First-principles data

rev-vdW-DF2//r2SCAN+rVV10 gives Si(111):H (one H per top Si atom) after 2.6 nm⁻² of the H is displaced by Br (1.15 nm² cell) (remark: r2SCAN+rVV10 missed its lab check on level shifts) a shift of the vacuum level from the unmodified surface (against the potential deep in the slab) of 0.47 eV.

r2SCAN+rVV10 gives the initially bare AlN(10-10) surface at HF coverage of 1.1 nm⁻² (0.93 nm² cell) a shift of the vacuum level from the unmodified surface (against the potential deep in the slab) of 0.46 eV.

rev-vdW-DF2//r2SCAN+rVV10 predicts that the originally adsorbate-free (111) facet of bixbyite In2O3 after an uptake of 0.6 HF per nm² (1.78 nm² cell) has a shift of the vacuum level from the unmodified surface (against the potential deep in the slab) of -0.12 eV.

HSE06//r2SCAN+rVV10 gives Si0.5Ge0.5(100), with OH on each dimer's Si and H on its Ge, on alternate sides of the row, after replacing 3.3 OH per nm² by F (1.23 nm² cell) (remark: one random arrangement of the alloy; r2SCAN+rVV10 missed its lab check on level shifts) a shift of the vacuum level from the unmodified surface (against the potential deep in the slab) of 1.03 eV.

RPBE//r2SCAN+rVV10 predicts that the F-terminated α-cristobalite SiO2(101) surface (4.9 F/nm²) after adsorption of 0.6 HF molecules per nm² (1.63 nm² cell) (remark: a rebuilt layer, which a real surface needn't reach) has a shift of the vacuum level from the unmodified surface (against the potential deep in the slab) of -0.23 eV.

HSE06//r2SCAN+rVV10 gives initially clean monoclinic ZrO2(-111) with 6.8 O atoms per nm² replaced by S (1.33 nm² cell) a shift of the vacuum level from the unmodified surface (against the potential deep in the slab) of 1.58 eV.

rev-vdW-DF2//r2SCAN+rVV10 gives Cl-covered InP(110) at a coverage of 12.2 Cl atoms/nm², starting from the clean surface (1.47 nm² cell) (remark: a rebuilt layer, which a real surface needn't reach; r2SCAN+rVV10 missed its lab check on level shifts) a shift of the vacuum level from the unmodified surface (against the potential deep in the slab) of 1.48 eV.

HSE06//r2SCAN+rVV10 gives a rearranged form of amorphous Al2O3 with OH, after replacing 3.6 OH per nm² by F (1.11 nm² cell) (remark: a rebuilt layer, which a real surface needn't reach; one patch of a glass that a learned potential made) a shift of the vacuum level from the unmodified surface (against the potential deep in the slab) of 1.26 eV.